Simulation summary

| formula | case | method | remark | computed mean energy of the majority-spin Ce f level in the gap (above the valence band edge) [eV] | computed bottom of the majority-spin Ce f level in the gap (above the valence band edge) [eV] | computed top of the majority-spin Ce f level in the gap (above the valence band edge) [eV] | filling of the majority-spin Ce f level in the gap [%] | share on Ce of the majority-spin Ce f level in the gap [%] |
|---|---|---|---|---|---|---|---|---|
| Zn2SnO4 (P4122), with 12.5% of Zn replaced by Ce (3.1 × 10^21 cm^-3) | periodic array of neutral dopants, site beside 4 O, at the undoped r2SCAN lattice, no spin-orbit coupling | HSE06 on r2SCAN geometries | not checked against measurements | 2.59 | 2.58 | 2.60 | 100 | 99 |